{"compound": "the reaction N2H4* → 2 NH2* on Ru(0001) precovered with 11.8 O per nm²", "system": "1.02 nm² cell", "method": "RPBE//rev-vdW-DF2", "remark": "the layer rearranges into a higher form than its reference, and a lower one may exist; any barrier to entering the layer is left out", "transition-state level on the energy profile, with the gas-phase reactant as zero [eV]": 0.63}
{"compound": "the reaction RhCl(PF3)2* → Rh(PF3)2* + Cl* on Rh(111) precovered with 3.8 NH per nm²", "system": "1.57 nm² cell", "method": "RPBE//rev-vdW-DF2", "transition-state level on the energy profile, with the gas-phase reactant as zero [eV]": -1.17, "ΔETS relative to the clean surface (gas-phase reference for both) [eV]": 0.45}
{"compound": "the reaction NH3* → NH2* + H* on Mo(110) precovered with 1.7 C6H6 per nm²", "system": "1.75 nm² cell", "method": "r²SCAN+rVV10//rev-vdW-DF2", "remark": "the same calculation in rev-vdW-DF2 missed its lab check on clean surfaces' barriers; any barrier to entering the layer is left out", "transition-state level on the energy profile, with the gas-phase reactant as zero [eV]": -0.25}